DFT results

Q: What does r²SCAN give for brizziite (sodium antimonate)?
A: The bulk modulus is 85 GPa.

Q: What does r²SCAN give for InB (R-3m)?
A: The volume is 16 Å³ per atom.

Task: estimate the r²SCAN result for Mn5Sc2 (C2).
Answer: energy of formation -0.1 eV per atom

Task: estimate the r²SCAN+DMFT at 600 K result for AlMnN2 (I-42d) (double counting: following, bands: r2scan, kelvin: 600).
Answer: magnetic ions' share of the states at the poorer edge of the gap by DMFT, taken as 0 if there is no gap or a wide band sets it 0.00 %

Q: What does r²SCAN give for the (100) surface of Th2Se3 (Pnma)?
A: The surface energy is 0.6 J/m².

Task: estimate the r²SCAN result for Os3La2NaO11 (Pn-3).
Answer: energy of formation -2.0 eV per atom

Q: What does HSE06 give for Zr2MgYSrN5 (R3m)?
A: The computed band gap is 1.6 eV.

Task: estimate the HSE06 result for BeCN2 (Pc).
Answer: computed least direct gap 3.08 eV

Q: What does r²SCAN+rVV10 give for AlCoBi2O6 (R3)?
A: The density is 9.14 g/cm³ and the cohesive energy is 4.90 eV/atom.

Task: estimate the r²SCAN+rVV10 result for the beta-sodium aluminate(110) surface.
Answer: ionization potential 4.0 eV

Task: estimate the r²SCAN result for PtSi3 (Im-3).
Answer: net moment 0.0 μB per atom

Task: estimate the r²SCAN result for InPdF5 (C2221).
Answer: energy of formation -2.2 eV per atom